Crystal & Symmetry & Case & Method & Remark & Result \\
\hline
AsCa$_4$ClS$_2$ & I4/mmm, tetragonal & - & PET-OMAD-S (machine-learned potential) & - & formation energy -1.95 eV/atom \\
IrMn$_3$RhSe$_8$ & Cm, monoclinic & at 4 GPa & LDA & not the ground state & magnetization M 0.49 μ_B/atom \\